DFT (r2SCAN) gives MgPtTeO6 (P42nm) a m* of holes parallel to the (001) plane of 3.5 m_0 and an effective mass of holes in the c direction of 6.2 m_0.

r²SCAN+rVV10 gives Nd[B(OH)4](SO4)·2H2O (P21/m) an effective mass of holes in the c direction of 7.9 m_0 and an effective hole mass parallel to b of 19 m_0.